First-principles data

Cd incorporated on the Si sublattice in sinoite (disilicon dinitride oxide) (1 in 16) was studied in DFT (r2SCAN), where its total magnetization of the cell equals 2 μB and its maximum atom-resolved spin moment equals 0.505 μB. Mo incorporated on the vanadium sublattice in CsVCl6 (No. 216) (1 in 4) was studied in DFT-PBEsol, where its total magnetization of the cell equals 0.999 μB and its maximum atom-resolved spin moment equals 0.545 μB. Ru substituting for Ga in zinc-blende GaAs (F-43m) (1 in 16) was studied in DFT-PBEsol (remark: doubtful), where its total magnetization of the cell equals 0.333 μB and its maximum atom-resolved spin moment equals 0.142 μB. A neutral vacancy on the Ti sublattice (site 2 of 2) in Ba3Ti4O9 (No. 166) (32-atom cell) was studied in hybrid DFT (HSE06), where its total magnetization of the cell equals 4 μB and its maximum atom-resolved spin moment equals 0.847 μB. Within DFT (r2SCAN), a neutral Ni antisite on the Zr site (10-fold site) in Zr3Ni4Sb2As2 (No. 42) (33-atom cell) (remark: doubtful: the moment doesn't fit the electron count, so bands are partly filled on this k-mesh) is found to have a total magnetization of the cell of 2.458 μB and a maximum atom-resolved spin moment of 1.050 μB. Within r²SCAN+D3(BJ)-ATM, Cs incorporated on the Ba sublattice in Ba3W2O9 (No. 167) (1 in 6) is found to have a total magnetization of the cell of 1 μB and a maximum atom-resolved spin moment of 0.666 μB. Within DFT-PBEsol, a neutral Ga antisite on the P site (site 4 of 7) in InGa4Al2P7 (No. 160) (42-atom cell) (remark: doubtful: it relaxed to a cell whose proportions differ from the given one's by over 8%) is found to have a total magnetization of the cell of 1 μB and a maximum atom-resolved spin moment of 0.140 μB. Within DFT (r2SCAN), Co incorporated on the Fe sublattice in CsFeF4 (No. 57) (12.5% Co) (remark: not the ground state) is found to have a total magnetization of the cell of 39 μB and a maximum atom-resolved spin moment of 4.153 μB. Within DFT-PBEsol, Lu incorporated on the Ba sublattice in NiAs-type barium oxide (6.25% Lu) (remark: doubtful) is found to have a total magnetization of the cell of 0.405 μB and a maximum atom-resolved spin moment of 0.009 μB. A neutral vacancy on the As sublattice in Ba2GaAsO (No. 2) (30-atom cell) was studied in SCAN, where its total magnetization of the cell equals 1 μB and its maximum atom-resolved spin moment equals 0.074 μB. Within DFT (LDA), Sn incorporated on the Al sublattice (next to 1 As and 3 P) in Al5P2As2Sb (No. 8) (1 in 15) (remark: doubtful) is found to have a total magnetization of the cell of 0.246 μB and a maximum atom-resolved spin moment of 0.033 μB. A neutral vacancy on the Pt sublattice (next to 2 Mn, 8 Pt and 2 Y) in YMnPt6 (No. 123) (32-atom cell) was studied in DFT-PBEsol (remark: doubtful), where its total magnetization of the cell equals 16.44 μB. H incorporated on the O sublattice (next to 1 Hf and 2 Zr) in HfZr2TiO8 (No. 12) (1 in 24) was studied in DFT-PBEsol (remark: doubtful: the cell isn't fully relaxed), where its total magnetization of the cell equals 1 μB and its maximum atom-resolved spin moment equals 0.238 μB. Neutral Cu at an interstitial site in Mg3CdZn4S8 (No. 8) (32-atom cell) was studied in DFT (r2SCAN) (remark: doubtful: the moment doesn't fit the electron count, so bands are partly filled on this k-mesh), where its total magnetization of the cell equals 0.778 μB and its maximum atom-resolved spin moment equals 0.129 μB. Within DFT-PBEsol, a neutral vacancy on the Rh sublattice in RuRhCo (No. 107) (27-atom cell) (remark: doubtful) is found to have a total magnetization of the cell of 7.298 μB. Co incorporated on the Cr sublattice in K2NaCrF6 (No. 225) (1 in 4) was studied in DFT (r2SCAN) (remark: doubtful: the moment doesn't fit the electron count, so bands are partly filled on this k-mesh), where its total magnetization of the cell equals 12.88 μB and its maximum atom-resolved spin moment equals 3.170 μB. A neutral native P interstitial in Ca3BPO3 (No. 194) (48-atom cell) was studied in DFT (r2SCAN), where its total magnetization of the cell equals 1 μB and its maximum atom-resolved spin moment equals 0.176 μB. Within DFT (LDA), As substituting for S (site 3 of 7) in ZrSn3S7Se (P1) (1 in 14) (remark: doubtful: the moment doesn't fit the electron count, so bands are partly filled on this k-mesh) is found to have a total magnetization of the cell of 0.691 μB and a maximum atom-resolved spin moment of 0.137 μB. Within MGGAC, a neutral vacancy on the F sublattice in AcGaF6 (No. 166) (24-atom cell) is found to have a total magnetization of the cell of 1 μB and a maximum atom-resolved spin moment of 0.348 μB. Mn incorporated on the Si sublattice in B20 cobalt monosilicide (No. 198) (1 in 16) was studied in r²SCAN+rVV10, where its total magnetization of the cell equals 7.092 μB and its maximum atom-resolved spin moment equals 3.614 μB. B incorporated on the Zn sublattice (site 2 of 2) in Zn3Ta2O8 (No. 15) (1 in 6) was studied in r²SCAN+D3(BJ)-ATM, where its total magnetization of the cell equals 1 μB and its maximum atom-resolved spin moment equals 0.359 μB. Within DFT (r2SCAN), B incorporated on the C sublattice (site 1 of 2) in RuC4O4 (ruthenium tetracarbonyl) (No. 72) (1 in 16) (remark: doubtful: the moment doesn't fit the electron count, so bands are partly filled on this k-mesh) is found to have a total magnetization of the cell of 0.531 μB and a maximum atom-resolved spin moment of 0.011 μB. Ag substituting for Ca in CaGe2O5 (Pbam) (1 in 4) was studied in MGGAC, where its total magnetization of the cell equals 0.979 μB and its maximum atom-resolved spin moment equals 0.534 μB. N incorporated on the O sublattice (5-fold site) in La2FeAlO6 (No. 12) (16.7% N) was studied in DFT-PBEsol (remark: doubtful), where its total magnetization of the cell equals 4 μB and its maximum atom-resolved spin moment equals 2.713 μB. Within DFT (LDA), a neutral vacancy on the Cd sublattice (site 4 of 4) in Cd4HgZn3Se8 (No. 156) (48-atom cell) (remark: doubtful) is found to have a total magnetization of the cell of 0.188 μB and a maximum atom-resolved spin moment of 0.045 μB. Within hybrid DFT (HSE06), In substituting for Tl in LiTl2TiCl6 (R-3) (1 in 8) is found to have a total magnetization of the cell of 4 μB and a maximum atom-resolved spin moment of 0.896 μB. Zn incorporated on the In sublattice (next to 1 In and 3 Te) in In2TeSe (No. 187) (1 in 16) was studied in r²SCAN+D3(BJ) (remark: doubtful: the moment doesn't fit the electron count, so bands are partly filled on this k-mesh), where its total magnetization of the cell equals 0.557 μB and its maximum atom-resolved spin moment equals 0.030 μB. Within DFT (LDA), Br incorporated on the S sublattice (site 3 of 4) in HfZrS2Se2 (No. 156) (1 in 12) (remark: doubtful: the moment doesn't fit the electron count, so bands are partly filled on this k-mesh) is found to have a total magnetization of the cell of 0.595 μB and a maximum atom-resolved spin moment of 0.095 μB. Cl incorporated on the O sublattice in Ba2FeNbO6 (barium iron niobate) (No. 225) (1 in 24) was studied in r²SCAN+rVV10 (remark: not the ground state), where its total magnetization of the cell equals 19 μB and its maximum atom-resolved spin moment equals 3.971 μB. Mo incorporated on the Ti sublattice (16-fold site) in Ti4Cu2O (No. 227) (1 in 16) was studied in hybrid DFT (HSE06), where its total magnetization of the cell equals 6.492 μB and its maximum atom-resolved spin moment equals 0.535 μB. A neutral vacancy on the Si sublattice (site 1 of 2) in Ge7Si3 (No. 119) (50-atom cell) was studied in DFT-PBEsol (remark: doubtful), where its total magnetization of the cell equals 0.232 μB and its maximum atom-resolved spin moment equals 0.016 μB. Within LDA+U, Ni substituting for Li (site 1 of 2) in Li2PbGeCl6 (R3) (1 in 6) is found to have a total magnetization of the cell of 1 μB and a maximum atom-resolved spin moment of 1.014 μB.